substitutional F at the O site in amorphous In2O3, fluoride-type F with three In nearest neighbors (2.15, 2.32, 2.35 Å), defect in the +1 state | DFT-r2SCAN (remark: a learned potential made the glass) | ω_max of the defect (harmonic, host fixed): 345 cm^-1 | Bader charge of that F: -0.79 e
interstitial F in amorphous InGaZnO4 (cooling rate of 3 × 10¹² K/s), q = -1, fluoride, d(F–Zn) = 1.89 Å, d(F–Ga) = 2.10 Å | DFT-r2SCAN (remark: a learned potential made the glass; a lower form exists) | ω_max of the defect (harmonic, host fixed): 441 cm^-1 | Bader charge of that F: -0.80 e
one added water molecule (whole or as two hydroxyls) in amorphous Ga-Zn oxide (Ga:Zn = 1:2), charge 0, as two hydroxyls, with O bonded to Ga at 1.86 Å, Ga at 1.88 Å, and O bonded to Zn at 2.01 Å, Zn at 2.06 Å, Zn at 2.07 Å | DFT-r2SCAN (remark: a learned potential made the glass) | ω_max of the defect (harmonic, host fixed): 2937 cm^-1 | avg. Bader charge per atom of that O: -1.31 e